DFT results

r²SCAN on HSE06 geometries gives Ge on C's site next to a vacancy of C in C (Fd-3m) (charge 0, spin 1, about D3d symmetry, nucleus: C with 4 C at 1.53 to 1.56 Å, 1.53 Å from the atom with the most spin, mean of 6 alike) (remark: in a test radical the isotropic part was over 25% off the all-electron value) an isotropic ¹³C hyperfine coupling constant of -4.44 MHz and a dipolar ¹³C hyperfine coupling constant T (A∥ = a_iso + 2T) of 0.45 MHz.
DD-PBE0 on HSE06 geometries gives Ti substituting for Hf complexed with C substituting for O in ferroelectric orthorhombic hafnium oxide (charge -1, spin 1/2, on the O site with 3 Hf at a mean 2.10 Å, about C1 symmetry, nucleus: C with 1 Ti at 1.89 Å and 2 Hf at 2.24 to 2.25 Å, part of the defect and with the most spin) (remark: this charge is never the stable one; the electron may be partly the host's own) an isotropic ¹³C hyperfine coupling constant of 35.0 MHz, a dipolar ¹³C hyperfine coupling constant T (A∥ = a_iso + 2T) of 52.1 MHz and a local spin population from Voronoi analysis of 0.667 electrons.
DD-PBE0 on HSE06 geometries gives Mg substituting for Si complexed with B substituting for Si in 4H-silicon carbide (4H polytype, charge 0, spin 3/2, on the quasi-cubic site of Si and the quasi-cubic site of Si, about C1 symmetry, nucleus: C with 3 Si at 1.85 to 1.87 Å and 1 Mg at 2.12 Å, 3.52 Å from the atom with the most spin, mean of 2 alike) (remark: the ground state is unsure) an isotropic ¹³C hyperfine coupling constant of 11.0 MHz, a dipolar ¹³C hyperfine coupling constant T (A∥ = a_iso + 2T) of 13.0 MHz and a local spin population from Voronoi analysis of 0.421 electrons.